Calculated properties

With ωB97M-V//ωB97X-D3(BJ), we obtain for the reaction PbOF2(g) + e⁻ → PbOF⁺(g) + F⁻(g) + e⁻ (remark: not checked against measurements; a ground state's spin is unsure) a thermochemical threshold at 0 K of 8.61 eV. Calculations on the gas-phase ion-pair formation e⁻ + ScCl3(NCMe) → ScCl2(NCMe)⁺ + Cl⁻ + e⁻ (NCMe: acetonitrile) with PBE0-D3(BJ)//ωB97X-D3(BJ) (remark: not checked against measurements) yield a thermochemical threshold at 0 K of 7.45 eV. Calculations on the gas-phase dissociative electron attachment e⁻ + 1,3-C4H6 → CH2CHCHCH + H⁻ (parent molecule: 1,3-butadiene) with ωB97M-V//ωB97X-D3(BJ) (remark: not checked against measurements) yield a thermochemical threshold at 0 K of 4.00 eV. Calculations on dissociative electron capture by gaseous SiFBr3 to give SiBr3⁻ and atomic fluorine with B2GP-PLYP-D3(BJ)//ωB97X-D3(BJ) (remark: not checked against measurements) yield a thermochemical threshold at 0 K of 3.27 eV. With r²SCAN-D4//ωB97X-D3(BJ), we obtain for the electron-induced cleavage of a free TiCl(NH2)2 molecule into neutral TiCl(NH2), the NH2⁺ fragment ion and 2 outgoing electrons (remark: not checked against measurements) a thermochemical threshold at 0 K of 15.08 eV. With CCSD(T)//ωB97X-D3(BJ), we obtain for dissociative electron capture by gaseous BOBr to give BBr⁻ and atomic oxygen (remark: not checked against measurements) a thermochemical threshold at 0 K of 8.02 eV. Calculations on the gas-phase dissociative electron attachment e⁻ + SnH3(CF3) → SnH2(CF3) + H⁻ with B2GP-PLYP-D3(BJ)//ωB97X-D3(BJ) (remark: not checked against measurements) yield a thermochemical threshold at 0 K of 2.64 eV. With PBE0-D3(BJ)//ωB97X-D3(BJ), we obtain for the gas-phase dissociative ionization e⁻ + ZnCpCl → ZnCl⁺ + Cp + 2 e⁻ (remark: not checked against measurements) a thermochemical threshold at 0 K of 11.78 eV. With ωB97M-V//ωB97X-D3(BJ), we obtain for the gas-phase dissociative ionization e⁻ + MgCl(OSiMe3) → MgCl⁺ + OSiMe3 + 2 e⁻ (remark: not checked against measurements) a thermochemical threshold at 0 K of 12.58 eV. With ωB97M-V//ωB97X-D3(BJ), we obtain for dissociative electron attachment to gas-phase BF(OH2) giving B(OH2)⁻ (a weakly bound complex of fragments) + F (remark: not checked against measurements; the neutral has a lower form) a thermochemical threshold at 0 K of 1.94 eV. Calculations on the reaction ScF2(g) + e⁻ → ScF⁺(g) + F⁻(g) + e⁻ with r²SCAN-D4//ωB97X-D3(BJ) (remark: not checked against measurements) yield a thermochemical threshold at 0 K of 9.79 eV. Calculations on dissociative electron capture by gaseous CoF2(OH) to give CoF(OH)⁻ and atomic fluorine with ωB97M-V//ωB97X-D3(BJ) (remark: not checked against measurements) yield a thermochemical threshold at 0 K of 1.43 eV. With ωB97M-V//ωB97X-D3(BJ), we obtain for the gas-phase dissociative ionization e⁻ + SiMe3(OiPr) → SiMe2(OiPr)⁺ + CH3 + 2 e⁻ (remark: not checked against measurements) a thermochemical threshold at 0 K of 9.74 eV. With B2GP-PLYP-D3(BJ)//ωB97X-D3(BJ), we obtain for gas-phase negative ion formation via e⁻ + RuO(OH) → Ru(OH) + O⁻ (remark: not checked against measurements; a ground state's spin is unsure) a thermochemical threshold at 0 K of 4.16 eV. Calculations on the gas-phase dissociative electron attachment e⁻ + Htfac → CF3C(OH)CHCO⁻ (rearranged) + CH3 (parent molecule: trifluoroacetylacetone (enol)) with PBE0-D3(BJ)//ωB97X-D3(BJ) (remark: not checked against measurements) yield a thermochemical threshold at 0 K of 0.33 eV. Calculations on the gas-phase dissociative ionization e⁻ + tBuCOOH → (CH3)3CCO2 + H⁺ + 2 e⁻ (parent molecule: pivalic acid) with CCSD(T)//ωB97X-D3(BJ) yield a thermochemical threshold at 0 K of 18.24 eV. Calculations on the Ru(CO) + I⁺ + 2e⁻ channel in the electron ionization of gas-phase RuI(CO) with B2GP-PLYP-D3(BJ)//ωB97X-D3(BJ) (remark: not checked against measurements; includes a large, rough spin-orbit shift; a ground state's spin is unsure) yield a thermochemical threshold at 0 K of 12.66 eV. Calculations on the gas-phase dissociative electron attachment e⁻ + Ir(MeCp)(cod) → Ir(cod)⁻ + MeCp (cod: 1,5-cyclooctadiene) with ωB97M-V//ωB97X-D3(BJ) (remark: not checked against measurements) yield a thermochemical threshold at 0 K of 4.67 eV. With B2GP-PLYP-D3(BJ)//ωB97X-D3(BJ), we obtain for the gas-phase dissociative electron attachment e⁻ + In(OMe)3 → In(OMe)2 + OCH3⁻ (remark: not checked against measurements) a thermochemical threshold at 0 K of 1.33 eV. Calculations on the reaction COF2(g) + e⁻ → FCO⁺(g) + F⁻(g) + e⁻ with CCSD(T)//ωB97X-D3(BJ) (remark: not checked against measurements) yield a thermochemical threshold at 0 K of 11.15 eV. Calculations on the reaction MoHCl2(g) + e⁻ → MoCl2⁺(g) + H(g) + 2e⁻ with ωB97M-V//ωB97X-D3(BJ) (remark: not checked against measurements) yield a thermochemical threshold at 0 K of 11.16 eV. Calculations on the gas-phase dissociative electron attachment e⁻ + APTES → CH3CH2OSi(O)(OCH2CH3)CH2CH2CH2NH2 + C2H5⁻ (parent molecule: (3-aminopropyl)triethoxysilane) with ωB97M-V//ωB97X-D3(BJ) (remark: not checked against measurements) yield a thermochemical threshold at 0 K of 4.10 eV. With B2GP-PLYP-D3(BJ)//ωB97X-D3(BJ), we obtain for the SiBr3 + F⁺ + 2e⁻ channel in the electron ionization of gas-phase SiFBr3 (remark: not checked against measurements) a thermochemical threshold at 0 K of 23.68 eV. With CCSD(T)//ωB97X-D3(BJ), we obtain for the C2F3 + F⁺ + 2e⁻ channel in the electron ionization of gas-phase C2F4 (parent molecule: tetrafluoroethylene) a thermochemical threshold at 0 K of 22.74 eV.